Q: What does DFT-r2SCAN give for N_O in amorphous In-Ga-Zn-O (In:Ga:Zn = 1:2:1) (O site, originally CN = 3 with r(O–Ga) = 1.82, 1.87 Å and r(O–In) = 2.08 Å, E_C − E_F = 0, w.r.t. ½N2 and ½O2) (remark: a learned potential made the glass; not checked against measurements, and a related check on crystals missed; one site in one model)?
A: The formation energy in charge state +1 is 5.89 eV and the formation energy in charge state -1 is 4.16 eV.

Task: estimate the binary-encounter-Bethe (BEB) theory on Hartree-Fock orbitals with an ωB97M-V threshold result for gaseous PtH (name: platinum monohydride) (remark: not checked against measurements; its ionization threshold is unsure; Hartree-Fock's electronic state may differ from DFT's).
Answer: k_ion (Maxwellian electrons, k_BT = 2 eV) 3e-16 m³/s, k_ion (Maxwellian electrons, k_BT = 3 eV) 2.2e-15 m³/s, k_ion (Maxwellian electrons, k_BT = 5 eV) 1.3e-14 m³/s and k_ion (Maxwellian electrons, k_BT = 10 eV) 5.9e-14 m³/s

Q: What does LAK on r²SCAN geometries give for a Zn atom (bonded to 4 O; 3.48 Å from the defect) at an O vacancy (charge 0; the missing O was bonded to 2 In and 2 Zn; nearest metals In at 2.0 Å, Zn at 2.0 Å, Zn at 2.1 Å, In at 2.4 Å and Zn at 3.4 Å) in In-Zn-O in the amorphous phase (In:Zn at. ratio 1:2) (remark: such values missed their lab check; a learned potential made the glass; it may ionize in a larger cell)?
A: The electric quadrupole interaction constant C_Q(⁶⁷Zn) is 22.7 MHz.

Task: estimate the DFT-HSE06 result for C at an interstitial site near the interface between (11-20)-oriented 4H-SiC and its SiO2 overlayer (0.9 Å into the 4H-SiC from interface 1, bonded to 1 C + 2 Si at charge +2, bonded to 1 C + 3 Si at charge -2) (remark: one site in one model; shallow levels aren't counted; a lower state of another sort isn't counted; the defect moves or rebonds away from this site).
Answer: equilibrium charge state for E_F = E_VBM of 4H-SiC 1 e and stable charge state at the CBM of 4H-SiC 0.00 e

Q: What does transition-state theory on optB88-vdW//r²SCAN+rVV10 give for HfCl4 adsorbed on a full inhibitor layer of butylphosphonic acid (bound by BuPO3H2 + OH* → PC4H10O3* + H2O; 3.4 per nm²), less one molecule per cell, on amorphous MoO3 with 4.1 OH per nm² (a model of molybdenum's native oxide) (1.46 nm² cell) (remark: not checked against measurements; one patch of a glass that a learned potential made; the reference layer relaxed to a lower form; with estimated vibrations)?
A: The Arrhenius activation energy of molecular desorption at 250 °C is 1.37 eV, the 150 °C rate constant for desorption as the intact molecule, as log10(k/s⁻¹) is 1.4, the 250 °C rate constant for desorption as the intact molecule, as log10(k/s⁻¹) is 4.6 and the 350 °C rate constant for desorption as the intact molecule, as log10(k/s⁻¹) is 6.7.

Q: What does DFT (LDA) give for wurtzite GaN co-doped with Mg (16.7% of cation sites) and Si (16.7% of cation sites) ((0001) film, +2% biaxial strain, one Ga32Mg8Si8N48 SQS, single-domain) (remark: the same calculation in r2SCAN+rVV10 missed its lab check)?
A: The effective thin-film piezoelectric coefficient d33,f (substrate-clamped, along the surface normal) is 4.01 pm/V.

Task: estimate the RPBE result for interstitial F at the metastable form of the coincidence interface of IrAl(110) with O-terminated α-quartz SiO2(0001) (1 solute per 1.27 nm², 10:6 surface unit cell match, twist angle 0°, SiO2 strain 1.4% and -0.6%) (remark: not checked against measurements; an idealized interface, with no sites tried inside the SiO2; the partner has distorted; the clean interface may be only metastable).
Answer: most negative segregation energy from an interstitial site in bulk IrAl (negative if segregation is favoured) -5.49 eV

Task: estimate the DD-RSH-CAM result for a F interstitial in tetragonal germanium dioxide (remark: a lower state may be missing; the host's gap may be too wide; this method missed its lab check).
Answer: (−/+) thermodynamic transition level above the valence band edge 3.77 eV and (−/+) thermodynamic transition level below the conduction band edge 1.46 eV

Q: What does r²SCAN+rVV10 give for Co adatom on freestanding O-doped divacancy graphene with 4 O atoms substituted at the vacancy edge (remark: not checked against measurements; the atom falls into the opening, which then holds it; leaving the opening costs more)?
A: The penetration barrier through the sheet from the landing site is 0.00 eV.

Task: estimate the r²SCAN+rVV10 result for SiH2Cl2 on a free-standing graphene monolayer (adsorbed without dissociation, 0.77/nm²).
Answer: net Bader charge of the adsorbate 0.00 e and change in surface work function due to the adsorbate -0.05 eV

Task: estimate the PBE0-D3(BJ) on r²SCAN+rVV10 geometries result for one HF molecule in amorphous hydrogenated carbon (a-C:H) containing 36 at.% hydrogen (C96H54 model) (bottleneck of a single cell, C21 ring, center 1.37 Å from nearest unperturbed host atom, min. contact H–H 1.56 Å) (remark: not checked against measurements; the glass is a bond-switching model).
Answer: overall permeation barrier along the optimal minimum-energy path (MEP) through the glass, referenced to the isolated gas species 0.59 eV and diffusion energy barrier ΔE_diff (top of the easiest pathway through the glass, with the lowest-energy site as zero) 1.12 eV

Q: What does transition-state theory on ωB97M-V//r²SCAN+rVV10 give for the reaction Ge-H* + Ge2H6 → Ge-GeH2(GeH3)* + H2 on 2×1-reconstructed Ge(100) with both atoms of each dimer terminated by one H apiece (cell footprint 1.28 nm², gas pressure set to 10 Pa) (remark: not checked against measurements)?
A: The log10 k_des (k_des in s⁻¹) for the gaseous product at 250 °C is 11.6.